rev-vdW-DF2 gives Ru(PF3)4 adsorbed on O-precovered Ru(0001) with 7.5 O atoms per nm² (simulation cell of 1.59 nm² in the surface plane) (remark: an adsorbed state may be short-lived) a minimum Ru-Ru bond length between adsorbate and surface of 2.71 Å, a smallest bond length between F of the adsorbate and Ru of the surface of 2.32 Å, a smallest bond length between P of the adsorbate and Ru of the surface of 2.38 Å, a longest Ru-P bond length in the adsorbate of 2.40 Å and a longest F-P bond length in the adsorbate of 1.67 Å.